Simulation summary

Crystal  System  Functional  Remark  Result
W(110) (clean surface)  reaction C8H17S* + H2O → OctSH + OH* at a full inhibitor layer of 1-octanethiol (bound by OctSH → C8H17S* + ½ H2; 6.1 per nm²), 1.48 nm² cell  rev-vdW-DF2//r2SCAN+rVV10  r2SCAN+rVV10 missed its lab check on layers' densities and losses  ΔE_r for forming the adsorbed products from the non-interacting reactants 0.91 eV; reaction energy from the separated reactants to the separated products 2.22 eV; ΔE_r for non-interacting reactants going to non-interacting products, with the surface annealed 1.94 eV; energy required to desorb the gaseous product 1.31 eV
hydroxylated monoclinic ZrO2(-111), with 4.5 bridging OH per nm², carrying the product of O-H* + Ru(EtCp)(dmpd) → O-Ru(EtCp)* + Hdmpd  reaction Ru(EtCp)* + H2 → RuH* + EtCpH, 1.33 nm² cell, gas at 10 Pa  transition-state theory on ωB97M-V//r2SCAN+rVV10  not checked against measurements; a barrierless path may exist; from a constrained structure, not a true saddle; includes a rearrangement of the surface; with estimated vibrations  log10(r_net / s⁻¹) per site at 150 °C, competing reactions neglected -26.9; log10(r_net / s⁻¹) per site at 250 °C, competing reactions neglected -20.3; log10(r_net / s⁻¹) per site at 350 °C, competing reactions neglected -15.8; log10(r_net / s⁻¹) per site at 450 °C, competing reactions neglected -12.6
Rh(111) (clean surface)  reaction [C4H9S]* + HfCl4 → Cl* + [C4H9S]HfCl3 at a full inhibitor layer of butanethiol (bound by BuSH → C4H9S* + ½ H2; 7.0 per nm²), less one molecule per cell,, 0.99 nm² cell, gas at 10 Pa  transition-state theory on optB88-vdW//r2SCAN+rVV10  not checked against measurements; a higher saddle may lie on the way; from a constrained structure, not a true saddle; its electronic state is in doubt; r2SCAN+rVV10's magnetism here may be an artefact; the reference layer relaxed to a lower form; with estimated vibrations  Arrhenius activation energy for reaction from the adsorbed state (250 °C) 3.06 eV; lg(k/s⁻¹) for the reaction starting from the adsorbed state, 250 °C -17.4; base-10 logarithm of the reactive sticking coefficient, 250 °C -30.0
Ru(0001) (clean surface)  reaction RuO4 → RuO3* + O* at a full inhibitor layer of butanoic acid (bound by nPrCOOH → C4H7O2* + ½ H2; 6.3 per nm²), less one molecule per cell,, 1.57 nm² cell, gas at 10 Pa  transition-state theory on rev-vdW-DF2//r2SCAN+rVV10  not checked against measurements; from a constrained structure, not a true saddle; the inhibitors move aside, over an unknown barrier; the rate leaves out the wait in a deeper state, so may be far too fast; the top may be a constrained point on the way into the layer; with estimated vibrations  log10 of the back-reaction rate constant in s⁻¹ at 250 °C -29.5; base-10 logarithm of the reactive sticking coefficient, 250 °C -5.1
amorphous MoO3 with 4.1 OH per nm² (a model of molybdenum's native oxide)  reaction O-H* + MoCl5 → O-MoCl4* + HCl at a full inhibitor layer of bis(dimethylamino)dimethylsilane (bound by SiMe2(NMe2)2 + H* → SiC4H12N* + C2H7N; 2.0 per nm²), less one molecule per cell,, 1.46 nm² cell  rev-vdW-DF2//r2SCAN+rVV10  not checked against measurements; one patch of a glass that a learned potential made; the reference layer relaxed to a lower form  ΔE_r for forming the adsorbed products from the non-interacting reactants -0.92 eV; reaction energy from the separated reactants to the separated products -0.71 eV
Ge(100)-2×1:H, with a single H on every dimer atom  (tert-butyl)phosphine adsorbed, 1.28 nm² cell, gas at 10 Pa  transition-state theory on r2SCAN+rVV10  not checked against measurements  log10 of the equilibrium site occupancy (fraction of sites) by the intact molecule at 250 °C, neglecting reactions -9.5
Co(0001) (clean surface)  reaction [C4H9O3P]H* + MoO2Cl2 → [C4H9O3P]MoOCl2(OH)* at a full inhibitor layer of butylphosphonic acid (bound by BuPO3H2 → PC4H10O3* + ½ H2; 5.4 per nm²), 1.47 nm² cell  r2SCAN+rVV10  not checked against measurements; a higher saddle may lie on the way; an unconfirmed saddle  transition-state energy relative to the separated reactants 1.37 eV; activation energy from the adsorbed state 1.78 eV
(3 OH + 1 H2O) per 4 top Ga atoms on GaN(0001)  reaction O-H* + MoCl5 → O-MoCl4* + HCl, 1.05 nm² cell  optB88-vdW//r2SCAN+rVV10  r2SCAN+rVV10 missed its lab check on barriers; a higher saddle may lie on the way; a lower, reacted state exists; includes a surface proton's move; other bonds change too; the polar slab has an unscreened field; the slab has a lower form  activation energy from the adsorbed state 1.15 eV
bare TiN(100)  MoCl5 adsorbed on a full inhibitor layer of 2,2,6,6-tetramethyl-3,5-heptanedione (enol) (bound by Hthd → C11H19O2* + ½ H2; 1.7 per nm²), 1.78 nm² cell  transition-state theory on r2SCAN+rVV10  not checked against measurements; with estimated vibrations  Arrhenius E_a for molecular desorption at 400 °C 5.49 eV; log10 A (s⁻¹), molecular desorption, 400 °C 19.3; common logarithm of k_des in s⁻¹ for the molecularly adsorbed species leaving intact at 250 °C -33.7; common logarithm of k_des in s⁻¹ for the molecularly adsorbed species leaving intact at 400 °C -21.9; common logarithm of k_des in s⁻¹ for the molecularly adsorbed species leaving intact at 550 °C -14.4
a-HfO2 (6.7 OH/nm²)  tetrakis(dimethylamido)hafnium adsorbed on a full inhibitor layer of imidazole (bound by imidazole + OH* → C3H3N2* + H2O; 3.3 per nm²), less one molecule per cell,, 1.19 nm² cell  transition-state theory on optB88-vdW//r2SCAN+rVV10  not checked against measurements; a better pose may have been missed; one patch of a glass that a learned potential made; with estimated vibrations  Arrhenius E_a for molecular desorption at 250 °C 1.42 eV; common logarithm of k_des in s⁻¹ for the molecularly adsorbed species leaving intact at 150 °C 2.2; common logarithm of k_des in s⁻¹ for the molecularly adsorbed species leaving intact at 250 °C 5.4; common logarithm of k_des in s⁻¹ for the molecularly adsorbed species leaving intact at 350 °C 7.6
Cu(110) (clean surface)  reaction MoO2Cl2 → MoO2Cl* + Cl* at a full inhibitor layer of aniline (bound by aniline → C6H6N* + ½ H2; 3.7 per nm²), 1.08 nm² cell  r2SCAN+rVV10  an inhibitor lifts off the surface, over an unknown barrier; includes a rearrangement of the surface; the inhibitors move aside, over an unknown barrier  Bader charge on the reacting Mo atom in the transition state 2.36 e; Bader charge on the reacting Cl atom in the transition state -0.63 e
native oxide of Co metal (wurtzite CoO(0001) model, 5.7 bridging OH groups per nm²)  reaction C4H12NSi* + H2 → C4H13NSi + H* at a full inhibitor layer of bis(dimethylamino)dimethylsilane (bound by SiMe2(NMe2)2 + H* → SiC4H12N* + C2H7N; 2.8 per nm²), 1.40 nm² cell, gas at 10 Pa  transition-state theory on HSE06-D3(BJ)//r2SCAN+rVV10  r2SCAN+rVV10 missed its lab check on layers' densities and losses; a higher saddle may lie on the way; with estimated vibrations  log10(r_net / s⁻¹) per site at 150 °C, competing reactions neglected -23.3; log10(r_net / s⁻¹) per site at 250 °C, competing reactions neglected -18.3; log10(r_net / s⁻¹) per site at 350 °C, competing reactions neglected -14.9; log10(r_net / s⁻¹) per site at 450 °C, competing reactions neglected -12.4
β-Si3N4(0001) with 6.0 OH and 6.0 NH per nm², carrying the product of O-H* + MoCp2H2 → O-MoH(C5H5)2* + H2  reaction MoH(C5H5)2* + H2 → MoH2(C5H5)2* + H* (with that H on an atom that held the fragment, and then MoC10H12 leaves to the gas), 1.50 nm² cell, gas at 10 Pa  transition-state theory on r2SCAN+rVV10  not checked against measurements; the slab has a lower form  Arrhenius activation energy for reaction from the adsorbed state (250 °C) 1.41 eV; log₁₀ of the Arrhenius prefactor for the surface reaction starting from the adsorbed state, in s⁻¹, at 250 °C 10.5; lg(k/s⁻¹) for the reaction starting from the adsorbed state, 250 °C -3.1; log10 of the back-reaction rate constant in s⁻¹ at 250 °C -2.1; E_a,des of the gaseous product at 250 °C (Arrhenius) 0.80 eV; log10 of the product desorption prefactor in s⁻¹ (250 °C) 18.3
bare C54 TiSi2(001) surface  (benzene)(1,3-cyclohexadiene)ruthenium adsorbed, 1.57 nm² cell, gas at 10 Pa  transition-state theory on optB88-vdW//r2SCAN+rVV10  not checked against measurements; the adsorbed molecule has a nearly broken bond; the slab has a lower form  log10 of the equilibrium site occupancy (fraction of sites) by the intact molecule at 250 °C, neglecting reactions 0.0
Si(100)-(2×1), with one NH2 and one H on each dimer, and every NH2 on the same side of the row  reaction Mo(CO)6 → MoC6O6(NH2)* (in which the surface's Si-N bond parts, with what it took from the surface in brackets), 1.18 nm² cell, gas at 10 Pa  transition-state theory on HSE06-D3(BJ)//r2SCAN+rVV10  r2SCAN+rVV10 missed its lab check on sticking probabilities; the product can fall back, so it assumes a further step that takes 1 s; with estimated vibrations  log10(r_net / s⁻¹) per site at 150 °C, competing reactions neglected -12.1; log10(r_net / s⁻¹) per site at 250 °C, competing reactions neglected -12.8; log10(r_net / s⁻¹) per site at 350 °C, competing reactions neglected -13.2; log10(r_net / s⁻¹) per site at 450 °C, competing reactions neglected -13.6
Pt(111) (clean surface)  reaction [C4H9O3P]H* + Hf(NMe2)4 → [C4H9O3P]Hf(NMe2)3* + HNMe2 (Hf(NMe2)4 = tetrakis(dimethylamido)hafnium) at a full inhibitor layer of butylphosphonic acid (bound by BuPO3H2 → PC4H10O3* + ½ H2; 4.8 per nm²), less one molecule per cell,, 1.67 nm² cell, gas at 10 Pa  transition-state theory on optB88-vdW//r2SCAN+rVV10  not checked against measurements; an upper limit; the reference layer relaxed to a lower form; with estimated vibrations  log10(r_net / s⁻¹) per site at 150 °C, competing reactions neglected 4.1; log10(r_net / s⁻¹) per site at 250 °C, competing reactions neglected 4.1; log10(r_net / s⁻¹) per site at 350 °C, competing reactions neglected 4.0
a-SiO2 (4.1 OH/nm²)  reaction [C4H9O3P]H* + Hf(MeCp)2Me(OMe) → [C4H9O3P]Hf(MeCp)2(OMe)* + CH4 (Hf(MeCp)2Me(OMe) = methoxo(methyl)bis(methylcyclopentadienyl)hafnium) at a full inhibitor layer of butylphosphonic acid (bound by BuPO3H2 + OH* → PC4H10O3* + H2O; 3.4 per nm²), 1.45 nm² cell, gas at 10 Pa  transition-state theory on optB88-vdW//r2SCAN+rVV10  not checked against measurements; from a constrained structure, not a true saddle; one patch of a glass that a learned potential made; the slab has a lower form; the top may be a constrained point on the way into the layer; with estimated vibrations  lg(k/s⁻¹) for the reaction starting from the adsorbed state, 250 °C -2.1; base-10 logarithm of the reactive sticking coefficient, 250 °C -9.9
a-Ta2O5 (4.7 OH/nm²)  dicarbonyl(methylcyclopentadienyl)(nitrosyl)molybdenum adsorbed, 1.27 nm² cell  rev-vdW-DF2//r2SCAN+rVV10  not checked against measurements; one patch of a glass that a learned potential made; the slab has a lower form  non-dissociative adsorption energy (negative if bound) -1.10 eV
hydroxylated wurtzite ZnO(0001), with 5.6 bridging OH per nm²  reaction Mo(CO)6 → MoC6O6* (in which the surface's O-H bond parts), 1.08 nm² cell  r2SCAN+rVV10  the polar slab has an unscreened field  Bader charge on the reacting O atom in the transition state -1.15 e; Bader charge on the reacting H atom in the transition state 0.60 e; Bader charge on the reacting C atom in the transition state 1.03 e
clean TiC(100)  reaction [C4H9S]* + Ru(tmm)(CO)3 → [C4H9S]Ru(tmm)(CO)2* + CO (Ru(tmm)(CO)3 = tricarbonyl(trimethylenemethane)ruthenium) at a full inhibitor layer of butanethiol (bound by BuSH → C4H9S* + H*; 2.5 per nm²), 1.21 nm² cell, gas at 10 Pa  transition-state theory on rev-vdW-DF2//r2SCAN+rVV10  not checked against measurements; a spectator ligand has slipped on or left its metal; from a constrained structure, not a true saddle; with estimated vibrations  log10(r_net / s⁻¹) per site at 150 °C, competing reactions neglected -20.3; log10(r_net / s⁻¹) per site at 250 °C, competing reactions neglected -17.0; log10(r_net / s⁻¹) per site at 350 °C, competing reactions neglected -14.7
bare amorphous Al2O3  reaction Ru(PhEt)(Et-chd) → Ru(PhEt)* + Et-chd (Ru(PhEt)(Et-chd) = (1-ethyl-1,4-cyclohexadiene)(ethylbenzene)ruthenium), 1.11 nm² cell  r2SCAN+rVV10  this method missed its lab check on barriers; a higher saddle may lie on the way; a lower path may exist; crowded by its periodic images; includes a rearrangement of the surface; one patch of a glass that a learned potential made; the saddle may be that of another motion  activation energy from the adsorbed state 1.91 eV
bare C54-TiSi2(001) vs. a-SiO2 (4.1 OH/nm²)  initial uptake of (2,4-dimethylpentadienyl)(ethylcyclopentadienyl)ruthenium with no inhibitor, precursor at 10 Pa  transition-state theory on optB88-vdW//r2SCAN+rVV10 (no better than guessing on published processes)  r2SCAN+rVV10 missed its lab check on sticking probabilities; first steps on ideal surfaces, not a film's selectivity; one patch of a glass that a learned potential made; the limits are for a further step that takes 1 s or no time; the slab has a lower form; this approach missed its lab check on selectivity; uptake on SiO2 is rough; uptake on TiSi2(001) may be too high  lower-bound log₁₀ uptake-rate ratio, TiSi2(001)/SiO2, at 150 °C 0.0; upper bound of the log10 uptake-rate ratio of TiSi2(001) to SiO2 at 150 °C 4.3